a mean-field microkinetic model on RPBE//rev-vdW-DF2 (worse than guessing on published processes) run on thermal ALD of MoSi2 on Mo/Si-terminated tetragonal MoSi2(110) from MoCl4, then Si2H6, doses: 10 Pa for 2 s then 100 Pa for 10 s, with 5 s purges (remark: this model missed its lab check; no growth of MoSi2; that may be false, as this functional puts deposition too far uphill) finished: net areal density of Mo atoms added per cycle at 100 °C = 0.00 atoms/nm², net areal density of Si atoms added per cycle at 100 °C = 0.00 atoms/nm²
HSE06 on r²SCAN geometries run on amorphous Ga-Zn oxide (Ga:Zn = 1:2), Ga atom (bonded to 4 O; 3.67 Å from the defect) at an O vacancy (charge +2; the missing O was bonded to 3 Zn; nearest metals Zn at 1.8 Å, Zn at 1.9 Å, Ga at 3.0 Å, Ga at 3.1 Å and Ga at 3.2 Å) (remark: such values missed their lab check; a learned potential made the glass; includes a lasting rearrangement of the glass; the sign means little, as η is near 1) finished: gallium-71 quadrupolar coupling C_Q = -20.9 MHz
hybrid DFT (HSE06) run on α-aluminum(III) oxide (space group R-3c), Ga_Al–V_O complex, charge +1, spin 1/2, about C1 symmetry, nucleus: Al with 5 O at 1.83 to 1.94 Å, 3.3 Å from the atom with the most spin (remark: this charge is never the stable one; the isotropic part lacks core polarization) finished: isotropic component of the aluminum-27 hyperfine interaction = 69.4 MHz, ²⁷Al dipolar hyperfine coupling b (A∥ = a_iso + 2b) = 8.36 MHz
G0W0@ωB97X-D3(BJ)//ωB97X-D3(BJ) run on gaseous SnCl3(NH2), name: amidotrichlorotin (remark: not checked against measurements) finished: binding energy of occupied level 8, counted from the highest, with levels of like energy grouped = 17.5 eV, binding energy of occupied level 9, counted from the highest, with levels of like energy grouped = 25.1 eV, binding energy of occupied level 10, counted from the highest, with levels of like energy grouped = 25.9 eV, binding energy of occupied level 11, counted from the highest, with levels of like energy grouped = 27.3 eV
TASK run on O vacancy near the a-Al2O3/SnO(001) interface, layer: amorphous Al2O3, distance from interface 2: 0.8 Å, bonded atoms: 2 Al (remark: one site in one model; includes a wider rearrangement of the stack; not converged with the cell's size; a lower structure may be missing; the same calculation in HSE06 missed its lab check) finished: effective Hubbard correlation energy U of the defect at charge +1 = -0.92 eV
harmonic transition-state theory on rev-vdW-DF2 run on elementary step CHOH* → HCO* + H* on the Al/Cu-terminated η2-CuAl(001) surface, with cell axes ordered b < c < a (remark: this method missed its lab check on barriers) finished: base-10 logarithm of the forward reaction rate constant in s⁻¹ at 200 °C = 8.0, base-10 logarithm of the forward reaction rate constant in s⁻¹ at 300 °C = 8.9, base-10 logarithm of the forward reaction rate constant in s⁻¹ at 400 °C = 9.5, log10 of the reverse rate coefficient in s⁻¹ per surface site at 300 °C, for unit coverages of the reacting species = 2.6
HISS run on interstitial H near the interface of Al2O3 on Al0.25Ga0.75N(0001), 5.0 Å into the Al0.25Ga0.75N from interface 2, the N face, (000-1), of Al0.25Ga0.75N against Al2O3, bonded to 1 N at charge +1, bonded to 1 Al + 2 Ga at charge -1 (remark: one site in one model; the same calculation in HSE06 missed its lab check) finished: ε(+1/-1) − E_VBM, Al0.25Ga0.75N = 3.48 eV
rev-vdW-DF2 on r²SCAN+rVV10 geometries run on vitreous Al2SiO5, reaction Si-O + H2 → Si-H + H-O of one molecule with one Si-O bond, one site selected for a low-lying product, d(Si–O) = 1.61 Å, ∠Si–O–Al = 113°, attacked Si with 4 O neighbors, leaving O with 1 Si and 1 Al (remark: the same calculation in r2SCAN+rVV10 missed its lab check on reaction energies; a learned potential made the glass; other bonds change too; the search is unsure in glasses with a metal) finished: net reaction energy E_rxn (reference: molecule in vacuum and empty glass matrix, negative values favorable) = 0.61 eV
ωB97M-V//ωB97X-D3(BJ) run on gas-phase dissociative electron attachment e⁻ + AlCl2(hmds) → AlCl(hmds)⁻ + Cl, hmds: bis(trimethylsilyl)amido (remark: not checked against measurements) finished: thermochemical onset at 0 K = 3.24 eV
PBE0-D3(BJ)/SMD//B3LYP-D4 with no outer waters run on aqueous conversion of [Ti(NH2OH)(H2O)5]³⁺ (octahedral, doublet, ligand bound by 1 O on N, protonated at amine N) to [Ti(NH2OH)(H2O)6]³⁺ (capped trigonal prismatic, doublet, ligand bound by 1 O on N, protonated at amine N), balanced by liquid water; ligand, in any protonation state: hydroxylamine (remark: not checked against measurements) finished: standard-state Gibbs free energy change (25 °C) = 26.7 kJ mol⁻¹
hybrid DFT (HSE06) run on YAG (yttrium aluminium garnet), Ag_i, atoms exchanged with reservoirs of the pure elements (remark: a lower state may be missing; not checked against measurements) finished: defect formation energy E^f for a mid-gap Fermi level = 5.69 eV, ground-state defect charge for EF − EV = Eg/2 = 1 e, defect formation energy at the valence band maximum (q = +3) = 0.40 eV, defect formation energy at the valence band maximum (q = +2) = 1.25 eV, defect formation energy at the valence band maximum (q = +1) = 2.55 eV
DFT-LDA run on SrTiO3-based perovskite alloy with 1 Bi on the Sr sublattice and 1 Sc on the Ti sublattice per 8 formula units, one quasi-random cell, stress-free, space group R3, pseudocubic axes a ≤ b ≤ c (remark: the same calculation in PBEsol on the r2SCAN+rVV10 structure missed its lab check) finished: electronic dielectric constant along a = 5.97, high-frequency dielectric constant along b = 5.97, high-frequency dielectric constant along c = 5.97